Simulation summary

At the LDA level, orthorhombic Sc6Rh5Ge (001) in #71 (d_slab = 20.5 Å) (remark: doubtful: it includes the strain energy of another functional's geometry) shows a surface energy of 1.9 J/m².

At the HSE12s level, the (110) surface of Ni2CuAl in Pmmm (8.2 Å film) (remark: doubtful: it includes the strain energy of another functional's geometry) shows a surface energy of 1.7 J/m².

At the GGA-PBEsol level, tetragonal Mg6AgAl (100) in #139 (d_slab = 6.7 Å) shows a surface energy of 0.8 J/m².

According to HSE, rhombohedral Sc4NiCu2Ga (11-20) in #166 (d_slab = 11.4 Å) (remark: doubtful: it includes the strain energy of another functional's geometry) has a surface energy of 1.4 J/m².

At the vdW-DF2 level, the (10-10) surface of Ni6Zn2Ge in P-62m (17.6 Å film) (remark: doubtful: it includes the strain energy of another functional's geometry) shows a surface energy of 1.2 J/m².

According to HSE, monoclinic RhPtPd4 (001) in #12 (d_slab = 8.4 Å) (remark: doubtful: it includes the strain energy of another functional's geometry) has a surface energy of 1.6 J/m².

According to r²SCAN, tetragonal MgLaZnIn2 (100) in #119 (d_slab = 4.5 Å) has a surface energy of 0.9 J/m².

At the PET-OMat-S (machine-learned potential) level, hexagonal TiFeP (10-10) in #189 (d_slab = 10.2 Å) shows a surface energy of 2.3 J/m².

According to HSE12, tetragonal BaYPt2 (110) in #123 (d_slab = 10.1 Å) (remark: doubtful: it includes the strain energy of another functional's geometry) has a surface energy of 0.7 J/m².

According to PET-MAD-S 1.6+D3(BJ) (machine-learned potential), monoclinic Sr2ZnNBi (010) in #11 (d_slab = 4.2 Å) has a surface energy of 0.7 J/m².

At the SG4 level, the (11-20) surface of Be6NiZn in R-3m (7.3 Å film) (remark: doubtful: it includes the strain energy of another functional's geometry) shows a surface energy of 1.9 J/m².

According to vdW-DF3-opt2, rhombohedral ordered CdS0.4Se0.6 (11-20) in #160 (d_slab = 6.3 Å) (remark: doubtful: it includes the strain energy of another functional's geometry) has a surface energy of 0.5 J/m².

According to LDA, tetragonal Hf4IrAu (110) in #123 (d_slab = 9.1 Å) (remark: doubtful: it includes the strain energy of another functional's geometry) has a surface energy of 2.3 J/m².

According to PET-OMAD-S (machine-learned potential), the (001) surface of MoSi2 in Pnma (16.7 Å film) has a surface energy of 2.7 J/m².

At the EAM (force field) level, tetragonal MgPdAu6 (100) in #139 (d_slab = 6.0 Å) shows a surface energy of 1.0 J/m².

According to r2SCAN+D3(BJ), trigonal Mg2Pd3Sn (11-20) in #164 (d_slab = 11.3 Å) has a surface energy of 1.4 J/m².

At the PET-MAD-S 1.6 (machine-learned potential) level, monoclinic ordered Mg0.25Cd0.75Te (010) in #8 (d_slab = 6.9 Å) shows a surface energy of 0.3 J/m².

At the HISS+SOC level, the (100) surface of TaWMo in I4mm (12.7 Å film) (remark: doubtful: it includes the strain energy of another functional's geometry) shows a surface energy of 4.2 J/m².

According to MACE-MPA-0 (machine-learned potential), the (100) surface of Ba4SbTe2Br in I4/mmm (13.8 Å film) has a surface energy of 0.2 J/m².

At the r²SCAN level, tetragonal ordered Zr0.2Ti0.8Fe (110) in #123 (d_slab = 6.3 Å) (remark: doubtful) shows a surface energy of 2.1 J/m².

According to r²SCAN, the (100) surface of YCuSTe in P21/c (12.4 Å film) has a surface energy of 0.8 J/m².

According to PET-OMat-S (machine-learned potential), orthorhombic AuGa (100) in #62 (d_slab = 9.1 Å) has a surface energy of 0.7 J/m².

At the r²SCAN level, monoclinic Pt3S2Se2Te2 (010) in #8 (d_slab = 3.8 Å) (remark: doubtful: it includes the strain energy of another functional's geometry) shows a surface energy of 0.4 J/m².

At the MACE-MPA-0 (machine-learned potential) level, the (100) surface of SmRu2Si2 in I4/mmm (4.2 Å film) shows a surface energy of 1.8 J/m².